{"compound": "trigonal V2Mo2SSe7", "space_group": "No. 156", "method": "rev-vdW-DF2", "magnetic moment [μB per atom]": 0.1}
{"compound": "tetragonal NbMnPt2", "space_group": "No. 139", "method": "DFT-PBEsol", "remark": "not the ground state", "magnetic moment [μB per atom]": 0.7}
{"compound": "cubic TiVRhGa", "space_group": "No. 216", "method": "HISS", "magnetic moment [μB per atom]": 0.8}
{"compound": "VCr2S6", "space_group": "P-31m", "method": "DFT (LDA)", "magnetic moment [μB per atom]": 0.6}
{"compound": "trigonal Hf2VS3Se3", "space_group": "No. 156", "system": "cell parameters taken from Hf2SnS3Se3", "method": "vdW-DF-C09", "magnetic moment [μB per atom]": 0.1}
{"compound": "orthorhombic FeO", "space_group": "No. 36", "system": "cell parameters taken from CoO", "method": "DFT-r2SCAN", "magnetic moment [μB per atom]": 0.0}
{"compound": "orthorhombic W2Cr3Fe", "space_group": "No. 38", "system": "cell parameters taken from W2Cr3Mo", "method": "optB88-vdW", "magnetic moment [μB per atom]": 0.4}
{"compound": "monoclinic Ni9Cu2Ag", "space_group": "No. 12", "method": "DFT-HSE06", "magnetic moment [μB per atom]": 0.7}
{"compound": "L12 CrNi3", "space_group": "No. 221", "method": "HSEsol", "magnetic moment [μB per atom]": 0.6}
{"compound": "Ni8AgAu", "space_group": "P2/m", "method": "BEEF-vdW", "magnetic moment [μB per atom]": 0.5}
{"compound": "monoclinic SrTiF5", "space_group": "No. 15", "system": "pressurized to 4.5 GPa", "method": "r²SCAN+D3(BJ)", "magnetic moment [μB per atom]": 0.1}
{"compound": "wolframite-type NiMoO4", "space_group": "P2/c", "method": "rMS-RPBEl", "remark": "not the ground state", "magnetic moment [μB per atom]": 0.3}
{"compound": "CaFe3ZnAl", "space_group": "P2/m", "method": "DFT-PBEsol", "magnetic moment [μB per atom]": 0.9}
{"compound": "hexagonal MoVTe4", "space_group": "No. 187", "method": "DFT-r2SCAN", "magnetic moment [μB per atom]": 0.2}
{"compound": "rhombohedral PbRhCl6", "space_group": "No. 166", "system": "cell parameters taken from BaRhCl6", "method": "DFT-r2SCAN", "magnetic moment [μB per atom]": 0.1}
{"compound": "cubic MnCu4In", "space_group": "No. 216", "system": "+1% strain applied along the [110] axis", "method": "DFT (LDA)", "magnetic moment [μB per atom]": 0.7}